[DFT-HSE06] ordered AlAs0.75Sb0.25 [R3m, rhombohedral], uniaxial strain ε = +1% along [0001]: calculated electronic band gap = 1.2 eV
[r2SCAN+rVV10] PtSe4Sn [C2/m, monoclinic]: G_VRH = 25.97 GPa, Young's modulus (Voigt–Reuss–Hill average) = 64.78 GPa, Voigt-Reuss-Hill Poisson ratio ν_VRH = 0.247